First-principles data

Within r²SCAN+rVV10, Ag(100) (Fm-3m) deposited on NaHoS2(10-14) (R-3m) (remark: this method failed a lab check: work of separation) is found to have a work of separation of 0.776 J/m².
Within r²SCAN+rVV10, I4/mmm In(110) on Pm-3m ZrRu(110), fit 2 is found to have a work of separation of 2.58 J/m², a d_min (film–substrate) of 2.73 Å and a contact potential difference Φ(film) − Φ(substrate) of -0.180 eV.
Within r²SCAN+rVV10, TiN(100) (Fm-3m) deposited on AlTi4N3(0001) (P63/mmc), lattice match 2 is found to have a work of separation of 2.98 J/m², a d_min (film–substrate) of 2.14 Å and a contact potential difference Φ(film) − Φ(substrate) of -2.06 eV.
Within r²SCAN+rVV10, ThS2(001) (Pnma) deposited on Ga2O3(0001) (R-3c) is found to have a work of separation of 1.25 J/m², a d_min (film–substrate) of 2.21 Å and an interface dipole of 0.416 eV.
TiGe2(001) (Fddd) deposited on NdSe(100) (Fm-3m) was studied in r²SCAN+rVV10, where its work of separation equals 1.71 J/m², its d_min (film–substrate) equals 2.83 Å and its contact potential difference Φ(film) − Φ(substrate) equals 1.77 eV.
Within r²SCAN+rVV10, Hf(0001) (P63/mmc) deposited on Co(0001) (P63/mmc) is found to have a work of separation of 4.68 J/m², a d_min (film–substrate) of 2.48 Å and a contact potential difference Φ(film) − Φ(substrate) of -0.560 eV.
NiAs(10-11) (P63/mmc) deposited on W2C(101) (Pbcn), lattice match 2 was studied in r²SCAN+rVV10, where its work of separation equals 3.69 J/m², its d_min (film–substrate) equals 1.92 Å and its contact potential difference Φ(film) − Φ(substrate) equals 0.558 eV.
W(110)/N-terminated tungsten carbide-type TaN(0001) was studied in r²SCAN+rVV10, where its work of separation equals 5.77 J/m², its effective work of adhesion min(W_sep, 2γ_metal) equals 5.77 J/m², its contact angle θ equals 61.7 degrees and its equilibrium interface separation deq equals 1.52 Å.